DFT results

orthorhombic GeSi3 in Amm2, orthorhombic, neutral Ge self-interstitial (Ge_i), biaxially strained by +0.75% in the (11-20) plane, supercell of 32 atoms, germanium-rich | PET-OMat-S (machine-learned potential) | formation energy E_f 3.27 eV
CdHgSSe in R3m, neutral Hg-on-Se antisite, under -3% of biaxial strain in the (0001) plane (on the ordered crystal's own axes), 28-atom cell, from the pure elements | PBEsol | formation energy E_f 2.36 eV
triclinic Al8C3Si3 in P-1, triclinic, neutral Al vacancy defect (Vac_Al) (site 1 of 4), vs. pure elements, 28 atoms/cell | PET-OMAD-S (machine-learned potential) | formation energy E_f 0.92 eV
orthorhombic intermetallic Ta2WMoAl12 in Pmmm, orthorhombic, neutral Al vacancy defect (Vac_Al) (site 2 of 6), vs. pure elements, 32 atoms/cell | PBE (remark: doubtful: it includes the strain energy of another functional's geometry) | formation energy E_f 0.94 eV
monoclinic Sc2InN3 (scandium indium nitride) in C2/m, monoclinic, neutral N vacancy defect (Vac_N) (site 2 of 4), vs. pure elements, 24 atoms/cell | PET-OMat-S (machine-learned potential) | formation energy E_f 2.18 eV
orthorhombic Ti2GeSi3 in C222, orthorhombic, neutral Ti vacancy defect (Vac_Ti) (site 3 of 3), vs. pure elements, 24 atoms/cell | r2SCAN (remark: doubtful: it includes the strain energy of another functional's geometry) | formation energy E_f 3.99 eV
ZrRuP in P31m, neutral P vacancy (next to 6 Ru and 3 Zr), 27-atom cell, from the pure elements | MACE-MPA-0 (machine-learned potential) | formation energy E_f 2.65 eV
triclinic Ge5C in P-1, triclinic, neutral Ge vacancy defect (Vac_Ge) (site 4 of 5), germanium-rich, 24 atoms/cell | WC (remark: doubtful: it includes the strain energy of another functional's geometry) | formation energy E_f 1.48 eV
GaAl6Sb7 in I-4m2, neutral Sb vacancy (site 1 of 4), 28-atom cell, from the pure elements | PW91 (remark: doubtful: it includes the strain energy of another functional's geometry) | formation energy E_f 2.38 eV
SiC in I-4m2, neutral C vacancy, under -1.2% of biaxial strain in the (001) plane, 32-atom cell, Si-rich | MACE-MPA-0 (machine-learned potential) | formation energy E_f 2.55 eV
rhombohedral Zn3CS in R32, rhombohedral, neutral S vacancy defect (Vac_S), vs. pure elements, 30 atoms/cell | PET-OMat-S (machine-learned potential) | formation energy E_f 2.90 eV
Li3OCl in Pm-3m, neutral O vacancy, 40-atom cell, from the pure elements | MACE-MPA-0 (machine-learned potential) | formation energy E_f 6.16 eV
YSc2Al2N5 in R3m, neutral Al vacancy (site 1 of 2), 40-atom cell, from the pure elements | PBEsol | formation energy E_f 7.81 eV
cubic SrTiO3, neutral Ti-on-Sr antisite (Ti_Sr), vs. pure elements, 35 atoms/cell | PBE (remark: doubtful: it includes the strain energy of another functional's geometry) | formation energy E_f 4.52 eV
Ag3Zn in Pm-3m, neutral Zn-on-Ag antisite, 32-atom cell, Ag-rich | PBEsol | formation energy E_f 0.10 eV
wurtzite BeO in P63mc, neutral O vacancy, 36-atom cell, Be-rich | SevenNet-0 (machine-learned potential) | formation energy E_f 3.15 eV
TiTaRu2 in P4/mmm, neutral Ti-on-Ta antisite, 32-atom cell, from the pure elements | PET-OMAD-S (machine-learned potential) | formation energy E_f -0.87 eV
orthorhombic Ge3Si3N8 in Imm2, orthorhombic, neutral N self-interstitial (N_i), vs. pure elements, 28 atoms/cell | revPBE (remark: doubtful: it includes the strain energy of another functional's geometry) | formation energy E_f 4.76 eV
HfZrPtS6 (hafnium zirconium platinum sulfide), neutral Hf vacancy defect (Vac_Hf) in a sheet, vs. pure elements, 36 atoms/cell | vdW-DF2 (remark: doubtful: it includes the strain energy of another functional's geometry) | formation energy E_f 7.65 eV
monoclinic MgZn4O5 (magnesium zinc oxide) in Cm, monoclinic, neutral Zn vacancy defect (Vac_Zn) (site 3 of 4), vs. pure elements, 30 atoms/cell | LDA (remark: doubtful: it includes the strain energy of another functional's geometry) | formation energy E_f 6.03 eV
Zr2CS MAX phase in P6_3/mmc, hexagonal, neutral H interstitial defect (H_i), vs. pure elements, 32 atoms/cell | LDA (remark: doubtful: it includes the strain energy of another functional's geometry) | formation energy E_f 0.74 eV
hexagonal TaMoS2Se2 in P-6m2, hexagonal, neutral S vacancy defect (Vac_S), vs. pure elements, 24 atoms/cell | r²SCAN+D3(BJ)-ATM | formation energy E_f 2.99 eV
zinc-blende GaN in F-43m, neutral N vacancy, 32-atom cell, N-rich | PET-OMat-S (machine-learned potential) | formation energy E_f 2.69 eV
hexagonal TaNb2N3 (tantalum niobium nitride) in P-6m2, hexagonal, neutral Nb-on-Ta antisite (Nb_Ta), vs. pure elements, 24 atoms/cell | PBE (remark: doubtful: it includes the strain energy of another functional's geometry) | formation energy E_f -0.02 eV
Ti3InN4 in Pm-3m, neutral N vacancy (next to 6 Ti), 32-atom cell, from the pure elements | PBEsol | formation energy E_f 2.08 eV
monoclinic Mg5Cd2O7 (magnesium cadmium oxide) in C2/m, monoclinic, neutral O vacancy defect (Vac_O) (site 3 of 4), vs. pure elements, 42 atoms/cell | PBE+D3(BJ) (remark: doubtful: it includes the strain energy of another functional's geometry) | formation energy E_f 5.37 eV
zinc-blende BeSe in F-43m, neutral Se interstitial, 54-atom cell, Be-rich | LDA (remark: doubtful: it includes the strain energy of another functional's geometry) | formation energy E_f 5.60 eV
alpha-Si3N4, neutral N vacancy defect (Vac_N) (site 2 of 4), silicon-rich, 28 atoms/cell | PBE | formation energy E_f 3.57 eV
trigonal NbWSe2S2 in P3m1, trigonal, neutral Nb vacancy defect (Vac_Nb), vs. pure elements, 24 atoms/cell | SevenNet-0 (machine-learned potential) (remark: doubtful: it includes the strain energy of another functional's geometry) | formation energy E_f 3.72 eV
rhombohedral TaNbC2 (tantalum niobium carbide) in R-3m, rhombohedral, neutral Nb-on-Ta antisite (Nb_Ta), vs. pure elements, 28 atoms/cell | PBEsol (remark: doubtful: it includes the strain energy of another functional's geometry) | formation energy E_f 0.12 eV
orthorhombic MgZnO2 (magnesium zinc oxide) in Amm2, orthorhombic, neutral H interstitial defect (H_i), in-plane strain: -0.5% biaxial, plane: (10-10), cell size: 32 atoms, μ_i = μ_i(pure element) | PBE+D3(BJ) (remark: doubtful: it includes the strain energy of another functional's geometry) | formation energy E_f 2.02 eV
tetragonal intermetallic RuCuAl4 in I422, tetragonal, neutral H interstitial defect (H_i), vs. pure elements, 24 atoms/cell | SCAN (remark: doubtful: it includes the strain energy of another functional's geometry) | formation energy E_f 0.70 eV